DFT results

We ran ωB97X-D3(BJ) on gaseous Mg(SiMe3)2 (name: bis(trimethylsilyl)magnesium) and found that its Mg-Si distance (center to ligand) is 2.586 Å and its Si-Mg-Si angle is 180 degrees.